GGA-PBEsol predicts that NiAl$_7$ (C2/m) (biaxial ε$_∥$ = -1.5%, (001) plane) has a maximum first-shell bond length around nickel of 2.783 Å and an ε$_{zz}$ (z normal to the (001) plane) of 1.179 %.

GGA-PBE predicts that PtNi$_3$ (C2/m) (+1% [010] uniaxial strain) has a maximum first-shell bond length around nickel of 2.792 Å and an average lateral strain of -0.361 %.

GGA-PBEsol predicts that RuNi$_2$Cu$_2$ (C2/m) (biaxial ε$_∥$ = -3%, (100) plane) has a maximum first-shell bond length around nickel of 2.627 Å and an ε$_{zz}$ (z normal to the (100) plane) of 3.781 %.

GGA-PBE predicts that Zr$_2$TiNiSi$_4$ (Pm) (biaxial ε$_∥$ = -1.5%, (100) plane) has a maximum first-shell bond length around nickel of 2.473 Å and an ε$_{zz}$ (z normal to the (100) plane) of 1.585 %.

GGA-PBEsol gives Co$_2$Pt$_5$NiSi$_8$ (Cm) (+2% [100] uniaxial strain) a maximum first-shell bond length around nickel of 2.835 Å and an average lateral strain of -0.645 %.

GGA-PBEsol predicts that PtNi$_3$Si$_4$ (Pm) (biaxial ε$_∥$ = -2.4%, (001) plane) has a maximum first-shell bond length around nickel of 2.857 Å and an ε$_{zz}$ (z normal to the (001) plane) of 2.637 %.

GGA-PBEsol predicts that CaHfNi$_4$Si$_4$ (C2/m) (+1% [100] uniaxial strain) has a maximum first-shell bond length around nickel of 2.323 Å and an average lateral strain of -0.359 %.

GGA-PBEsol predicts that FeB-type YNi (biaxial ε$_∥$ = +1.5%, (100) plane) has a maximum first-shell bond length around nickel of 2.517 Å and an ε$_{zz}$ (z normal to the (100) plane) of -1.869 %.

GGA-PBEsol gives Fe$_4$Ni$_3$ (Immm) (biaxial ε$_∥$ = -1.2%, (001) plane) a maximum first-shell bond length around nickel of 2.574 Å and an ε$_{zz}$ (z normal to the (001) plane) of 0.791 %.

GGA-PBEsol predicts that TiNiGe (Pnma) has a maximum first-shell bond length around nickel of 2.956 Å.

GGA-PBE gives Pt$_3$NiSi$_4$ (Pmc2$_1$) (biaxial ε$_∥$ = -1.5%, (001) plane) a maximum first-shell bond length around nickel of 2.882 Å and an ε$_{zz}$ (z normal to the (001) plane) of 1.441 %.

GGA-PBE predicts that NiCu$_4$ (C2/m) (biaxial ε$_∥$ = +1.5%, (001) plane) has a maximum first-shell bond length around nickel of 2.603 Å and an ε$_{zz}$ (z normal to the (001) plane) of -1.799 %.

GGA-PBEsol gives FeNiB2 (Amm2) (-1% uniaxial strain along [010]) a maximum first-shell bond length around nickel of 2.127 Å and an average lateral strain of 0.304 %.

GGA-PBEsol predicts that NiAuSn$_8$ (C222) (biaxial ε$_∥$ = +2.4%, (100) plane) has a maximum first-shell bond length around nickel of 2.739 Å and an ε$_{zz}$ (z normal to the (100) plane) of -1.447 %.

GGA-PBE gives MnP-type NiSi (Pnma) (-1% uniaxial strain along [001]) a maximum first-shell bond length around nickel of 2.693 Å and an average lateral strain of 0.298 %.

GGA-PBE gives FeCo$_2$NiB$_4$ (Pm) (biaxial ε$_∥$ = -4.5%, (100) plane) a maximum first-shell bond length around nickel of 2.193 Å and an ε$_{zz}$ (z normal to the (100) plane) of 4.702 %.

GGA-PBE gives Ni$_2$GaBi (Pmn2$_1$) (biaxial ε$_∥$ = -1.6%, (001) plane) a maximum first-shell bond length around nickel of 3.033 Å and an ε$_{zz}$ (z normal to the (001) plane) of 2.376 %.

GGA-PBE gives Co4Pt2TiNiAl8 (Imm2) (+1% biaxial strain in the (001) plane) a maximum first-shell bond length around nickel of 2.831 Å and an ε$_{zz}$ (z normal to the (001) plane) of -0.920 %.

GGA-PBEsol gives Co$_2$Ni$_2$As$_3$P (Pmm2) a maximum first-shell bond length around nickel of 2.524 Å.

GGA-PBEsol gives Fe$_2$Ni$_2$O (Cmmm) a maximum first-shell bond length around nickel of 1.913 Å.

GGA-PBEsol predicts that Co$_2$NiSi$_6$ (Immm) (+1% [001] uniaxial strain) has a maximum first-shell bond length around nickel of 2.338 Å and an average lateral strain of -0.289 %.

r²SCAN predicts that Co$_2$PtNiSi$_4$ (Pm) (-1.2% [010] uniaxial strain) has a maximum first-shell bond length around nickel of 2.809 Å and an average lateral strain of 0.455 %.

GGA-PBEsol predicts that RuCoNiSi$_6$ (Imm2) has a maximum first-shell bond length around nickel of 2.349 Å.

GGA-PBEsol gives Ti$_2$WNiSi$_4$ (Pm) (biaxial ε$_∥$ = -2%, (100) plane) a maximum first-shell bond length around nickel of 2.955 Å and an ε$_{zz}$ (z normal to the (100) plane) of 2.725 %.